| compound | case | method | remark | result |
|---|---|---|---|---|
| reaction Mo((CH3)3CN)2(N(CH3)2)2(g) + N2H4(g) → MoN(s) + 2 CH3C(CH2)CH3(g) + 4 HCN(g) + 7 H2(g) + 1/2 N2(g) | - | RPBE//rev-vdW-DF2 | this method missed its lab check, putting depositions too far uphill | electronic contribution to the reaction energy 6.32 eV; Δ$_r$G at 200 °C, p$_i$ = 1 bar for every gas -3.24 eV; Δ$_r$G at 300 °C, p$_i$ = 1 bar for every gas -4.83 eV; Δ$_r$G at 400 °C, p$_i$ = 1 bar for every gas -6.43 eV |
| reaction Ru(CH2CHCHCH2)(PhEt)* → Ru(CH2CHCHCH2)* + PhEt* on Ru(0001) precovered with 0.6 PhEt per nm² | 1.59 nm² cell, PhEt: ethylbenzene | harmonic transition-state theory on r2SCAN+rVV10//rev-vdW-DF2 | the same calculation in rev-vdW-DF2 missed its lab check on clean surfaces' barriers; a bond is so stretched that an adsorbate may be little more than its pieces; may be too fast, as any rise to the separated fragments isn't counted | log10 of the forward rate constant in s⁻¹ at 200 °C 13.0; log10 of the forward rate constant in s⁻¹ at 300 °C 13.1; log10 of the forward rate constant in s⁻¹ at 400 °C 13.1 |
| GeS$_2$ with an amorphous structure | reaction Ge-S + H2 → Ge-H + H-S of one molecule with one Ge-S bond, mean over 3 typical bonds | PBE0-D3(BJ) on r2SCAN+rVV10 geometries | the same calculation in r2SCAN+rVV10 missed its lab check on reaction energies; a learned potential made the glass | energy change on reaction, starting from the free gas and the gas-free glass (negative when favoured) 0.31 eV |
| amorphous In-Ga-Zn-O (In:Ga:Zn = 1:4:1) | O atom (bonded to 3 Ga and 1 Zn; to 3 Ga without the defect; 3.95 Å from the defect) at an O vacancy holding two H (charge +2; as one H on metal and a hydroxyl; the missing O was bonded to 1 In, 1 Ga and 1 Zn; nearest metals Ga at 2.0 Å, In at 2.2 Å, Zn at 2.2 Å, Ga at 3.2 Å and Ga at 3.8 Å) | LAK on r2SCAN geometries | such values missed their lab check; a learned potential made the glass | ¹⁷O quadrupolar coupling constant C_Q 3.63 MHz |
| amorphous InGaZnO$_4$ with 6.9 OH/nm² | band of the umbrella of CH3 bonded to Ga (2 modes per cell) at the reacting site before the step O-GaMe2* + H2O → O-GaMe(OH)* + CH4 (earlier: GaMe3 binds at O-H and loses Me as CH4), 1.2 nm² cell | rev-vdW-DF2 | not checked against measurements; one small patch, and a learned potential made the glass | IR intensity per cell from the dynamic dipole normal to the surface 1.7 km/mol |
| added oxygen atom in amorphous NbN | in one cell, at the most stable site, with nearby atoms Nb 2.09, Nb 2.17, Nb 2.19, Nb 2.26, Nb 2.35 Å away | r2SCAN meta-GGA | a learned potential made the glass | Bader charge on O -1.29 e; approximate partial atomic volume of oxygen 2.2 Å^3; largest displacement of any host atom (here N) 0.42 Å |
| argutite (GeO$_2$) | Ge-site W, charge +2, no free-carrier scattering, 1e20 defects/cm³, 300 K, relaxation-time approximation | HSE06 (partly with r2SCAN force constants) + T-matrix and Boltzmann transport | the same calculation in r2SCAN missed its lab check on dopants that give free carriers; the defect's scattering is probably a little low | frequency at which the cumulative κ$_L$ reaches 50% of its total 3.9 THz; MFP at the 50% point of the phonon thermal conductivity accumulation function 43 nm |
| a-InGaO (In:Ga = 1:1) | O atom (of a hydroxyl; neighbours Ga at 1.87 Å (which has 4 O), Ga at 1.88 Å (4 O); H at 1.014 Å; 1.01 Å from the defect) at interstitial H (charge +1; as a hydroxyl; nearest metals Ga at 2.3 Å, Ga at 2.4 Å, Ga at 2.7 Å, Ga at 2.8 Å and In at 2.9 Å) | r2SCAN ΔSCF | a learned potential made the glass; without the cell's charged background, about 0.2 eV higher per unit of positive charge | O 1s XPS binding energy shift vs. the mean over O atoms in the defect-free film 2.05 eV |
| interstitial H near the interface of SiO2 on 4H-SiC(11-20) | 0.1 Å into the amorphous SiO2 from interface 1, bonded to 1 C at charge +1, bonded to 2 Si at charge -1 | HSE06 hybrid DFT | one site in one model; this method missed its lab check | defect level (+1/0) above E$_V$ of 4H-SiC 2.01 eV; depth of the +1/0 charge transition level below the conduction band edge of 4H-SiC 1.13 eV; ε(+1/0) − E$_{VBM}$, a-SiO$_2$ 4.41 eV; thermodynamic transition level (+1/0), energy below the conduction band minimum of amorphous SiO$_2$ 3.06 eV |
| Ru interstitial impurity inside a free-standing trigonal-prismatic (2H) MoS$_2$ monolayer | - | rev-vdW-DF2 | the same atoms are lower as another defect; not checked against measurements | charge-neutral formation energy, hcp Ru reference 5.00 eV |
| a-InZnO (In:Zn = 1:2) | O atom (bonded to 2 In and 2 Zn; 3.86 Å from the defect) at interstitial H (charge +1; as a hydroxyl; nearest metals Zn at 2.4 Å, Zn at 2.4 Å, Zn at 2.5 Å, Zn at 2.6 Å and In at 2.6 Å) | LAK on r2SCAN geometries | such values missed their lab check; a learned potential made the glass | ¹⁷O quadrupolar coupling constant C_Q 2.24 MHz |
| β-phase ZrF$_4$(100) with a single added ZrF$_4$ unit | reaction Zr(OiPr)2* + F* + iPrOH(g) → Zr(OiPr)3* + HF(g) at the added Zr atom (originally bonded to 6 F), 1.54 nm² cell | HSE06-D3(BJ)//r2SCAN+rVV10 | not checked against measurements; a state may be metastable | reaction energy of the ligand's uptake 0.36 eV |
| α-cristobalite SiO2(101) with 4.9 single silanols per nm² | reaction O-BF2* + H2O → O-BF(OH)* + HF (co-reactant's ligand exchange; following O-H* + BF3 → O-BF2* + HF; the grafted B is bonded to one O of the surface), 1.63 nm² cell | HSE06-D3(BJ)//r2SCAN+rVV10 with a ωB97M-V cluster correction | r2SCAN+rVV10 missed its lab check on barriers | reaction barrier with respect to the adsorbed initial state 0.86 eV; E$_{TS}$ relative to the separated reactants -0.05 eV; ΔE‡_rev (adsorbed products → TS) 0.37 eV; maximum rise in energy from any state to a later one on the full reaction and desorption profile 0.95 eV |
| TiN(111) with a full NH adlayer extending the nitrogen sublattice | Ti atom (in I3Ti; bonded to 3 I, and to 3 N of the surface) of the adsorbed product of the step N-H* + TiI4 → N-TiI3* + HI, coverage 1.08 per nm² | RPBE ΔSCF on r2SCAN+rVV10 geometries | not checked against measurements; an idealized termination; the product may have lower forms; less sure for a transition metal in a compound | core-level Ti 2p3/2 binding-energy shift (relative to Ti bonded to 4 I in gaseous titanium tetraiodide, after adding the adsorbate-free surface's work function) -5.05 eV |
| shorted FeCAP made of (001)-oriented Pca21 ZrO$_2$ and (111)-oriented, carbon-terminated TaC electrodes | 8 cation planes thick, rock-salt TaC strained to fit the film, abrupt single-domain model, polarization counted from cubic fluorite | TASK on r2SCAN+rVV10 geometries | the same calculation in HSE06 missed its lab check; an electrode reconstructed | E$_C$ − E$_F$ at the interface that the polarisation points towards 2.64 eV |
| O interstitial (O_i) near the interface, o-Hf$_{0.5}$Zr$_{0.5}$O$_2$(100) on a-Al$_2$O$_3$ | 2.4 Å into the amorphous Al2O3 from interface 1, bonded to 4 Al at charge 0, bonded to 3 Al at charge -2 | r2SCAN meta-GGA | one site in one model; not converged with the cell's size; the same calculation in HSE06 missed its lab check | trap level E$_t$(0/-2) referenced to E$_V$ of orthorhombic Hf$_{0.5}$Zr$_{0.5}$O$_2$ 1.64 eV |
| AlAs | As-site O adjacent to a vacant Al site, in its lowest form at each charge | HSE06 hybrid DFT | the spin is unsure; not checked against measurements | CTL (0/-1) referenced to the valence band edge, cell volume changed hydrostatically by -1.5% 0.701 eV; CTL (0/-1) referenced to the valence band edge, cell volume changed hydrostatically by +1.5% 0.725 eV; E$_v$-referenced 0/-1 charge-state transition energy at +2% biaxial strain in the (001) plane, most favourable orientation 0.573 eV; CTL (0/-1) from the valence band edge at -1% strain, [110] uniaxial loading, most favourable orientation 0.646 eV; CTL (0/-1) from the valence band edge at +1% strain, [110] uniaxial loading, most favourable orientation 0.699 eV |
| Tl-substituted 3C-SiC (F-43m) at a doping level of 1.5×10²¹ atoms/cm³ (3.12% of Si lattice positions) | periodic array of neutral dopants, at the undoped r2SCAN lattice, no spin-orbit coupling | HSE06 on r2SCAN geometries | not checked against measurements; its carriers are neither clearly free nor bound; the valence band edge is ill-defined | calculated mean energy of the minority-spin in-gap impurity band above the valence band maximum 0.44 eV; calculated bottom of the dopant-induced minority-spin band in the bandgap, referenced to the top of the valence band 0.27 eV; calculated minority-spin in-gap impurity band maximum above the valence band edge 0.53 eV; filling fraction of the minority-spin dopant-induced band in the bandgap 50 %; projection of the spin-down (minority) in-gap impurity band onto the Tl atom 15 %; in-gap IB weight on the NN atoms of Tl (minority spin, ↓) 33 % |
| c-In$_2$O$_3$ | interstitial N atom, net spin 1 μB at charge +2 and 2 μB at charge +1 | DD-r2SCAN | - | (+2/+1) level relative to the valence band maximum 2.38 eV; (+2/+1) level's depth below the conduction band minimum 1.14 eV |
| regular Si-O bond near the interface of HfO2/nitrided SiO2 on Si(001) | 1.4 Å into the amorphous SiO2 from interface 2, the first interface of SiO2 with HfO2, total charge 0, reaction: among the atoms of Si-O + a free H atom, a step that breaks Hf-O and Hf-O and forms Hf-O, Hf-O, Hf-O and O-H | RPBE + transition-state theory with a kT/h prefactor | one path at one site in one model; a more direct path may be much lower; the path may cross electronic states; may include a change elsewhere in the stack; not checked against measurements | log10 k$_f$ (k$_f$ in s⁻¹, ZPE-corrected) at 125 °C -0.1; log10 k$_f$ (k$_f$ in s⁻¹, ZPE-corrected) at 400 °C 5.5 |
| H-terminated 4H-SiC(000-1) (one H per top C) with 12.2 H per nm² replaced by Br | 0.98 nm² cell | r2SCAN+rVV10 | a rebuilt layer, which a real surface needn't reach; on the hexagonally stacked one of this polytype's two terraces; this method missed its lab check on level shifts | vacuum level shift relative to the unmodified surface, referenced to the electrostatic potential deep in the slab 2.33 eV |
| short-circuited Ru(0001)/wurtzite AlN(0001)/Ru(0001) capacitor | 8 cation planes thick, hcp Ru strained to fit the film, abrupt single-domain model, with 1 N added for each outermost cation at its top interface, polarized away from the top interface, at the interface that the polarization points toward | r2SCAN+rVV10 | not checked against measurements | distance between the film's outermost cation plane and the first electrode plane 2.49 Å; buckling of the first electrode layer 0.05 Å; net charge of the nearer electrode half by Bader partitioning, normalised to interface area -5.49 e/nm²; average net charge on the film's outermost nitrogen atoms from Bader analysis -2.38 e; maximum protrusion of film nitrogen beyond the film's outermost cations -0.62 Å |
| amorphous In-Ga-Zn-O (In:Ga:Zn = 2:1:1) | O atom (bonded to 2 In and 1 Ga; 2.78 Å from the defect) at an O vacancy with one H 2.3 Å away (charge -1; as H on metal; the missing O was bonded to 1 In, 1 Ga and 1 Zn; the metals nearest to the vacant site are Ga at 1.6 Å, In at 1.8 Å, Zn at 2.6 Å, Zn at 2.9 Å and Ga at 3.4 Å) | r2SCAN meta-GGA | not checked against measurements; a learned potential made the glass; metals trap two of the electrons, and in HSE06 such forms are almost never as stable as charge +1; without the cell's charged background, about 0.2 eV higher per unit of positive charge; with the core hole its sign may differ | initial-state O 1s core-level binding energy shift relative to the O average in the defect-free film -0.20 eV; O 1s binding energy shift in the initial-state approximation, relative to the same atom without the defect -0.29 eV |
| gaseous GaF3(thf) | name: trifluoro(tetrahydrofuran)gallium | binary-encounter-Bethe (BEB) theory on G0W0 levels//ωB97X-D3(BJ) | not checked against measurements | total electron impact ionisation cross-section at 200 eV 15.2 Å²; total electron impact ionisation cross-section at 500 eV 9.80 Å²; total electron impact ionisation cross-section at 1000 eV 6.20 Å² |